{"compound": "Mg6O4SeS", "space_group": "P-3m1", "system": "SL with (m, n) = (1, 1)", "method": "DFT (PBE)", "average DOS within approximately ±0.4 eV of the Fermi level [states/eV per atom]": 0.044}
{"compound": "Hf3ZrSiCN2", "space_group": "Pm", "system": "SL with (m, n) = (1, 1)", "method": "LAK", "average DOS within approximately ±0.4 eV of the Fermi level [states/eV per atom]": 0.269}
{"compound": "MnFeCo6", "space_group": "Pmm2", "system": "SL with (m, n) = (2, 2)", "method": "DFT (PBE)", "remark": "doubtful", "average DOS within approximately ±0.4 eV of the Fermi level [states/eV per atom]": 1.345, "spin polarization P close to the Fermi level [%]": -24.84, "maximum local spin moment [μB]": 2.416}
{"compound": "In2Al2P2BiSb", "space_group": "Pc", "system": "SL with (m, n) = (2, 2)", "method": "r2SCAN meta-GGA", "average DOS within approximately ±0.4 eV of the Fermi level [states/eV per atom]": 0.168}
{"compound": "MoRu2Co", "space_group": "P-6m2", "method": "r2SCAN meta-GGA", "average DOS within approximately ±0.4 eV of the Fermi level [states/eV per atom]": 1.342, "maximum local spin moment [μB]": 0.000}
{"compound": "AlInB2Sb4", "space_group": "P-4m2", "system": "SL with (m, n) = (2, 2)", "method": "r2SCAN meta-GGA", "average DOS within approximately ±0.4 eV of the Fermi level [states/eV per atom]": 0.080}
{"compound": "1T-TiSe2", "space_group": "P-3m1", "method": "PBE+D3(BJ)", "average DOS within approximately ±0.4 eV of the Fermi level [states/eV per atom]": 0.329}
{"compound": "TaNbCS", "space_group": "Imm2", "method": "PBE+rVV10L", "average DOS within approximately ±0.4 eV of the Fermi level [states/eV per atom]": 0.200}
{"compound": "WMoCSi", "space_group": "P3m1", "method": "DFT (PBEsol)", "average DOS within approximately ±0.4 eV of the Fermi level [states/eV per atom]": 0.443}
{"compound": "CoPtPdNi", "space_group": "Pmmm", "method": "vdW-DF2", "average DOS within approximately ±0.4 eV of the Fermi level [states/eV per atom]": 1.318, "spin polarization P close to the Fermi level [%]": -62.30, "maximum local spin moment [μB]": 1.885}
{"compound": "RuPtNi2Si4", "space_group": "Pm", "method": "revPBE", "average DOS within approximately ±0.4 eV of the Fermi level [states/eV per atom]": 0.333}
{"compound": "TiMo2RuN2", "space_group": "Imm2", "method": "LAK", "average DOS within approximately ±0.4 eV of the Fermi level [states/eV per atom]": 0.496}
{"compound": "TaTiRu2Rh2Co2", "space_group": "Pmmm", "system": "SL with (m, n) = (1, 1)", "method": "DFT (PBEsol)", "average DOS within approximately ±0.4 eV of the Fermi level [states/eV per atom]": 1.046}
{"compound": "Al2MnNi", "space_group": "P4/mmm", "method": "r2SCAN meta-GGA", "average DOS within approximately ±0.4 eV of the Fermi level [states/eV per atom]": 0.447, "spin polarization P close to the Fermi level [%]": 2.39, "maximum local spin moment [μB]": 2.727}
{"compound": "W6ReMo", "space_group": "P-4m2", "system": "SL with (m, n) = (1, 1)", "method": "DFT (PBE)", "average DOS within approximately ±0.4 eV of the Fermi level [states/eV per atom]": 0.583}
{"compound": "TaNbW2Mo2", "space_group": "Amm2", "system": "SL with (m, n) = (1, 1)", "method": "r²SCAN+rVV10", "average DOS within approximately ±0.4 eV of the Fermi level [states/eV per atom]": 0.466}
{"compound": "AgNi2Sn", "space_group": "Pmm2", "method": "DFT (PBE)", "average DOS within approximately ±0.4 eV of the Fermi level [states/eV per atom]": 0.647}
{"compound": "ZrTiN", "space_group": "Pmn2_1", "method": "vdW-DF-cx", "average DOS within approximately ±0.4 eV of the Fermi level [states/eV per atom]": 0.537}
{"compound": "hcp Ir", "space_group": "P63/mmc", "method": "DFT (PBEsol)", "average DOS within approximately ±0.4 eV of the Fermi level [states/eV per atom]": 1.178}
{"compound": "Ti2TaNbMo4", "space_group": "P2/m", "system": "SL with (m, n) = (1, 1)", "method": "DFT-LDA", "average DOS within approximately ±0.4 eV of the Fermi level [states/eV per atom]": 1.039}
{"compound": "CoNiTa4", "space_group": "P4/nmm", "system": "SL with (m, n) = (2, 2)", "method": "DFT (PBE)", "average DOS within approximately ±0.4 eV of the Fermi level [states/eV per atom]": 1.232}
{"compound": "Ta2Ti2Si3Ge", "space_group": "Pmmm", "system": "SL with (m, n) = (1, 1)", "method": "DFT (PBE)", "average DOS within approximately ±0.4 eV of the Fermi level [states/eV per atom]": 0.504}
{"compound": "Li2FeO2", "space_group": "P-3m1", "method": "DFT (PBEsol)", "average DOS within approximately ±0.4 eV of the Fermi level [states/eV per atom]": 0.340, "spin polarization P close to the Fermi level [%]": -99.99, "maximum local spin moment [μB]": 3.532}
{"compound": "Ti2TaNbRu4", "space_group": "P4/mmm", "system": "SL with (m, n) = (1, 1)", "method": "DFT-LDA", "average DOS within approximately ±0.4 eV of the Fermi level [states/eV per atom]": 0.720}